Zr3Ru4Sn [R-3m] was studied in r²SCAN, where its hole mass (in the ab plane) equals 0.19 m_e and its hole mass (along c) equals 0.27 m_e.

Sr2Pt(OH)8 [P21/c] was studied in r²SCAN, where its hole mass (along a) equals 4.0 m_e and its hole mass (along b) equals 37 m_e.

RbBaUSe4 [I4mm] was studied in r²SCAN+rVV10, where its hole mass (in the ab plane) equals 0.99 m_e and its hole mass (along c) equals 0.50 m_e.

CeAg2Sc2S6 [C2/m] was studied in r²SCAN, where its hole mass (at 5° from the normal to the ab plane) equals 0.59 m_e, its hole mass (at 5° from a) equals 0.80 m_e and its hole mass (along b) equals 2.6 m_e.

Within r²SCAN, Cs2Ba(SeO3)2 [R-3m] is found to have a hole mass (in the ab plane) of 21 m_e and a hole mass (along c) of 2.4 m_e.

Within r²SCAN+rVV10, BaSrMgSbAs [Cmc21] is found to have a hole mass (along a) of 0.25 m_e, a hole mass (along c) of 1.6 m_e and a hole mass (along b) of 2.3 m_e.

BaLuCo4O7 [Pna21] was studied in r²SCAN+U, where its hole mass (along c) equals 9.9 m_e, its hole mass (along b) equals 14 m_e and its hole mass (along a) equals 19 m_e.

RbNb4Br11 [Pmma] was studied in r²SCAN+rVV10, where its hole mass (along a) equals 1.3 m_e, its hole mass (along c) equals 6.2 m_e and its hole mass (along b) equals 16 m_e.